tetragonal VCaSrO4 in No. 107, +2.25% shear strain between [001] and [110] by MACE-MPA-0 (machine-learned potential) → energy relative to the unstrained cell 1.241 meV/atom, shear stress 1.353 GPa